{"compound": "C12H16ZnN2S8", "space_group": "C2/m", "method": "r2SCAN+D3(BJ)", "remark": "doubtful", "hole mass (harmonic mean over directions) [m_e]": 2.643}
{"compound": "Y3Ni3Sn", "space_group": "Cmcm", "method": "MACE-MPA-0 (machine-learned potential)", "bulk modulus [GPa]": 82}